Computed values

According to DFT (r2SCAN), the (111) surface of Y₃InO₆ (space group Ia-3) has an ionisation energy of 5.82 eV.

According to r2SCAN+rVV10, the (221) surface of CsCl-type LaZn (remark: perhaps lowered by a distortion) has a surface energy per unit area of 1.12 J/m².

At the DFT (r2SCAN) level, Ni7AsP2 (space group I4/mmm) shows a mass density of 7.93 g/cm3, a formation energy with respect to competing phases of 33 meV/atom, a cohesive energy Ec of 4.59 eV per atom and a D(EF) of 0.73 per eV per atom.

According to DFT (r2SCAN), ordered Rb₀.₂₅Na₀.₇₅Li₃SiO₄ (space group I4/m) has an orientationally averaged coefficient of linear thermal expansion αL at 300 K from fully quasiharmonic r²SCAN calculations of 18.8 10⁻⁶/K and a fraction of the positive contribution to thermal expansion canceled by modes with negative Grüneisen parameters at 300 K (r2SCAN) of 0.00 %.

At the DFT (r2SCAN) level, the (012) surface of ordered Ba₀.₇₅Sr₀.₂₅Ag (space group Pm) shows a surface energy per unit area of 0.46 J/m².

At the r2SCAN+rVV10 level, Cu₂GaBSe₄ (space group I-4) shows a V/N of 19.1 Å3/atom.

According to hybrid DFT (HSE06), BaSr₁₁Cu₁₂Sc₁₂Se₃₆ (space group Imm2) has a calculated electronic band gap of 1.53 eV.

According to DFT (r2SCAN), thortveitite (Sc₂Si₂O₇) (non-spin-polarized) has a mass density of 3.39 g/cm3 and a cohesive energy Ec of 6.83 eV per atom. As measured, Sc2Si2O7 (C2/m) has a density of 3.39 g/cm³.